Formula, System, Method, Remark, Result
WCl5 on an amorphous SiO2 surface with an Si-CH3 density of 4.1 nm⁻², associative (non-dissociative) adsorption at 0.69 nm⁻², RPBE-D3//r2SCAN+rVV10, "not checked against measurements; one small patch, and a learned potential made the glass", adsorption energy (negative if bound) -0.48 eV
RhCl(CO)2 adsorbed on the Rh(211) surface, -, rev-vdW-DF2, "this method missed its lab check; some starts fell apart, so it may be short-lived", "adsorption energy (negative if bound) -4.38 eV; formation energy (against Rh(s), CH4(g), H2O(g), HCl(g) and H2(g)) 0.65 eV"
"SiH3(NMe2) adsorbed on Si0.5Ge0.5(100)-(2×1), with one H on each dimer atom", associative (non-dissociative) adsorption at 0.82 nm⁻², HSE06-D3//r2SCAN+rVV10, not checked against measurements; one random arrangement of the alloy, adsorption energy (negative if bound) -0.50 eV
H2(ad) on a Ru(10-15) slab preloaded with 2.4 C5H4Et groups per nm², periodic surface cell of 1.69 square nanometres, RPBE//rev-vdW-DF2, the same calculation in rev-vdW-DF2 missed its lab check on clean surfaces; it may split as it lands, adsorption energy (negative if bound) -0.10 eV
"ZrCp(NMe2)3 adsorbed on hydroxylated α-Al2O3(0001), with 15.3 bridging OH per nm²", associative (non-dissociative) adsorption at 0.73 nm⁻², r2SCAN+rVV10, not checked against measurements, adsorption energy (negative if bound) -1.13 eV
"EtNH2 adsorbed on hydroxylated anatase TiO2(001), with 4.7 terminal OH per nm²", "coverage 0.78 per nm², intact", RPBE-D3//r2SCAN+rVV10, "not checked against measurements; the real surface's reconstruction is left out; at best metastable, as a reacted form is lower in r2SCAN+rVV10", adsorption energy (negative if bound) -1.02 eV
"AlMe3 adsorbed on Ge(100)-(2×1), with one OH and one H on each dimer, and every OH on the same side of the row", associative (non-dissociative) adsorption at 0.78 nm⁻², ωB97M-V//r2SCAN+rVV10, "not checked against measurements; counts from the monomer, though the vapour can be largely dimers; at best metastable, as a reacted form is lower in r2SCAN+rVV10", adsorption energy (negative if bound) -1.55 eV
CO2 on an otherwise clean Pt(111) surface, associative (non-dissociative) adsorption at 0.94 nm⁻², r2SCAN+rVV10, this method missed its lab check, adsorption energy (negative if bound) -0.27 eV
"SiH2(NMe2)2 adsorbed on bare Si(100), with buckled dimers (p(2×2))", associative (non-dissociative) adsorption at 0.85 nm⁻², rev-vdW-DF2//r2SCAN+rVV10, "the same calculation in r2SCAN+rVV10 missed its lab check; partly dissociated, with a bond stretched by over 18%", adsorption energy (negative if bound) -2.47 eV
SiH2Cl2 adsorbed on a bare CoSi2(111) slab with a Si-Co-Si surface trilayer, associative (non-dissociative) adsorption at 0.91 nm⁻², rev-vdW-DF2, "not checked against measurements; at best metastable, as a reacted form is lower in r2SCAN+rVV10", adsorption energy (negative if bound) -0.34 eV
MeOH adsorbed on bare monoclinic HfO2(-111), associative (non-dissociative) adsorption at 0.76 nm⁻², RPA@PBEsol//r2SCAN+rVV10, not checked against measurements, adsorption energy (negative if bound) -1.34 eV
HCOOH adsorbed on β-Si3N4(0001) with 6.0 NH2 and 6.0 NH per nm², "coverage 0.67 per nm², intact", RPBE-D3//r2SCAN+rVV10, not checked against measurements, adsorption energy (negative if bound) -0.74 eV
"AlMe3 adsorbed on Mo(110), with half a layer of O in threefold hollows (2×1)", "coverage 0.89 per nm², intact", r2SCAN+rVV10, "not checked against measurements; counts from the monomer, though the vapour can be largely dimers; at best metastable, as a reacted form is lower in r2SCAN+rVV10", adsorption energy (negative if bound) -1.51 eV
H2O on O-precovered Ir(111) (5.8 O/nm²), periodic surface cell of 1.03 square nanometres, optB88-vdW//rev-vdW-DF2, the same calculation in rev-vdW-DF2 missed its lab check on clean surfaces, adsorption energy (negative if bound) -0.80 eV; change in adsorption energy from the clean surface (positive if weaker) -0.27 eV
MoOI adsorbed on the (110) facet of tetragonal-phase MoSi2 terminated by molybdenum and silicon, -, r2SCAN+rVV10//rev-vdW-DF2, the same calculation in rev-vdW-DF2 missed its lab check, "adsorption energy (negative if bound) -5.55 eV; formation energy (against Mo(s), HI(g), H2O(g) and H2(g)) -2.32 eV"
"In(acac)3 adsorbed on hydroxylated β-Ga2O3(010), with 5.8 terminal OH and 5.8 bridging OH per nm²", associative (non-dissociative) adsorption at 0.49 nm⁻², RPBE-D3//r2SCAN+rVV10, "not checked against measurements; partly dissociated, with a bond stretched by over 18%", adsorption energy (negative if bound) -1.25 eV